DFT results

Al4CuIr2 (space group R-3m, #166) (+0.5% (0001) biaxial strain) was studied in r2SCAN, where its electronic density of states near the Fermi level (within about 0.2 eV) equals 0.228 states/eV per atom, its elastic strain energy equals 0.807 meV/atom and its mean biaxial stress (tension positive) equals 1.840 GPa.
Within revPBE0, NiN4H6O4 (space group C2/m, #12) (pressure: 2 GPa) is found to have a calculated energy gap of 4.4 eV.
Within LDA, Sc2PSb (space group P63/mmc) (on the lattice of Sc2PBi) is found to have a calculated energy gap of 0.0 eV.
Within PBEsol, CdSrS2O8 (space group R-3, #148) (at the lattice parameters of SrMgS2O8) (remark: doubtful) is found to have a hole effective mass mh* harmonically averaged over directions of 2.808 m0.